First-principles data

r²SCAN+rVV10 gives perovskite CaTiO3 with 2 Na for Ca and 1 O vacancy in 8 formula units (lowest arrangement found, stress-free, space group P1) (remark: not checked against measurements) an average length of the bonds to sodium of 2.564 Å, a length of the shortest bond to any sodium atom of 2.314 Å, an effective number of nearest neighbors around Na of 7.8, a Δr_max(Na) from the ideal site of 0.13 Å, an average length of the bonds to calcium of 2.455 Å and a length of the shortest bond to any calcium atom of 2.303 Å.